DFT results

Task: estimate the r2SCAN+U+rVV10 result for TiCl$_{3}$ (space group C2/m).
Answer: gap slope with pressure -81.1 meV/GPa, theoretical gap slope with log volume 1.26 eV, theoretical least direct gap slope with log volume 1.27 eV, log moment slope with log volume 0.07 and hydrostatic bulk modulus 15.5 GPa